Calculations on substitutional phosphorus on the sulfur site (site 2 of 4) in BeZn$_3$S$_4$ (P3m1) (site fraction 1/16) with PBEsol yield a substitutional energy of 2.71 eV.
Calculations on substitutional gallium on the germanium site (site 4 of 6) in SnGe$_6$Pb (P3m1) (site fraction 1/24) with PW91 (remark: doubtful: it includes the strain energy of another functional's geometry) yield a substitutional energy of -0.27 eV.
Calculations on substitutional indium on the mercury site in SrHg (Pm$\bar{3}$m) (site fraction 1/16) with WC (remark: doubtful: it includes the strain energy of another functional's geometry) yield a substitutional energy of -0.47 eV.
Calculations on P substituting for As (next to 3 Al and 1 In) in InAl2As3 (C222) (1 in 12) with MACE-MPA-0 (machine-learned potential) yield a substitutional energy of -0.20 eV.
With PBE, we obtain for P substituting for N in a sheet of ZrNBr (1 in 8) (remark: doubtful: it includes the strain energy of another functional's geometry) a substitutional energy of 2.93 eV.
Calculations on substitutional oxygen on the nitrogen site (next to 2 Ge and 2 Hf) in Hf$_3$Ge$_3$N$_8$ (Imm2) (site fraction 1/16) with r2SCAN+D3(BJ) yield a substitutional energy of -2.27 eV.
With PBE, we obtain for Au substituting for Ir in TaIrCo2 (P4/mmm) (1 in 8) a substitutional energy of 1.07 eV.
Calculations on S substituting for Te in wurtzite MgTe (P63mc) (1 in 18) with PBEsol yield a substitutional energy of -0.95 eV.
Calculations on substitutional tellurium on the selenium site in ZrTiCSe (R3m) (site fraction 1/7) with PBEsol yield a substitutional energy of 1.61 eV.
With PBEsol, we obtain for substitutional cadmium on the indium site in chalcopyrite copper indium selenide (site fraction 1/8) a substitutional energy of 0.22 eV.
With PBEsol, we obtain for substitutional phosphorus on the selenium site (site 1 of 2) in Zn$_2$SeTe (P2) (site fraction 1/6) a substitutional energy of 1.34 eV.
Calculations on substitutional tellurium in gray arsenic (site fraction 1/32) with PBEsol yield a substitutional energy of 0.59 eV.